1. monolayer of SnTe isostructural with SnS, biaxial strain ε = -2%, uniform polarization switching, fixed cell: HSE06 on r2SCAN+rVV10 geometries (remark: not checked against measurements; not at this method's own saddle) barrier to polarisation reversal 2.92 meV per 4-atom cell